Calculated properties

Task: estimate the r2SCAN+rVV10 result for the band of the rock of CH3 bonded to C (mixed with the C-C stretch of CH3 bonded to C; rock of CH3 bonded to N; the lower in wavenumber of 2 such; 3 modes per cell) at the reacting site after the step Si-H* + Hf(NEtMe)4 → Si-Hf(NEtMe)3* + HNEtMe on Si(111) with 100% of its topmost atoms present as Si–H (one H each) (1.2 nm² cell) (remark: the product may have lower forms).
Answer: minimum harmonic wavenumber among the band's modes 893 cm^-1 and upper end of the band's harmonic frequency range 904 cm^-1

Task: estimate the DD-PBE0 on HSE06 geometries result for zinc-site vanadium in wurtzite zinc oxide (charge +2, spin 1/2, about Cs symmetry).
Answer: net spin magnetization summed over all O sites 0.04 electrons, net spin magnetization summed over all V sites 0.94 electrons and net spin magnetization summed over all Zn sites 0.02 electrons